First-principles data

Q: What does RPBE//rev-vdW-DF2 give for the reaction Ru(PhEt)(chd)* → Ru(PhEt)* + chd* on Ru(0001) precovered with 3.8 NH per nm² (1.59 nm² cell, PhEt: ethylbenzene, chd: 1,3-cyclohexadiene) (remark: the path may rise further; only an estimate, as no saddle converged)?
A: The energy of the transition state relative to the gas-phase reactant is 2.73 eV.

Task: estimate the RPBE//rev-vdW-DF2 result for H abstraction from (CH3)2NNH2* to give CH3N(CH2)NH2* and H* on Mo(110) bearing 1.7 PhEt per nm² (1.75 nm² cell, PhEt: ethylbenzene) (remark: the search may have missed a lower arrangement of the layer; any barrier to entering the layer is left out).
Answer: energy of the transition state relative to the gas-phase reactant 0.57 eV